compound & system & theory & remark & charge state of the defect when the electrode sets the Fermi level [e] & defect-induced gain in Bader electrons of the electrode & shortest distance across the vacancy, Hf-Hf [Å] \\
\hline
an O vacancy in a stack of monoclinic HfO2(010) between TiN(001) electrodes with 7.5 more O per nm² & 9.2 Å from the electrode's outer plane at interface 2, in the monoclinic HfO2, at a site bonded to 3 Hf, 9.4×10¹³ per cm² & HSE06 & one site in one model; another charge is nearly as low & 1 & 0.38 & 3.42 \\